| crystal | symmetry | system | observed | functional | remark | highest optical phonon frequency at Γ [cm^-1] |
|---|---|---|---|---|---|---|
| Ru4GeSi3 | R3 | - | - | PBEsol | without LO-TO splitting | 437 |
| CdI2-type NiO2 | - | +0.5% equibiaxial strain in (0001) | - | PBE+D3(BJ) | without LO-TO splitting | 624 |
| MgPbSSe | Pmm2 | - | - | PET-OMat-S (machine-learned potential) | without LO-TO splitting | 297 |
| Ga3InAs4 | Amm2 | +1.5% equibiaxial strain in (001) | - | GFN1-xTB (tight binding) | without LO-TO splitting | 229 |
| InAlO3 | R3m | -1% biaxial strain in the (11-20) plane | - | PBEsol | without LO-TO splitting | 663 |
| Ge2Si | I-4m2 | - | - | MACE-MPA-0 (machine-learned potential) | without LO-TO splitting | 335 |
| SrMgTi2O6 | Fm-3m | - | - | rigid-ion Morse (force field) | without LO-TO splitting | 916 |
| SnGe3Se2Te2 | Pm | - | - | LDA | without LO-TO splitting | 193 |
| AgF | Pm-3m | -2% biaxial strain in the (001) plane | unstrained AgF (Fm-3m): zone-centre TO phonon 176 cm⁻¹ (low temperature) | LDA | without LO-TO splitting | 209 |
| NaCl-type LaAs | - | - | - | PBE | without LO-TO splitting | 121 |
| CuAl | P-6m2 | +2.4% (0001) biaxial strain, out-of-plane dimension fixed | - | vdW-DF2 | without LO-TO splitting | 276 |
| Mg2Cl3Br | P3m1 | - | - | PET-MAD-S 1.6+D3(BJ) (machine-learned potential) | without LO-TO splitting | 385 |